{"formula": "Mg2Cr5C3", "sg": "Pm", "xc": "r2SCAN", "magnetic moment per atom [μ_B/atom]": 0.01}